Calculated properties

Q: What does PBEsol give for ordered Ta0.5Nb0.5Sb(100) surface (space group Imm2, #44) (5.5 Å film)?
A: The workfunction is 4.45 eV.

Task: estimate the PBE result for W6C5(110) surface (space group C2/m, #12) (8.7 Å film).
Answer: surface formation energy 2.19 J m-2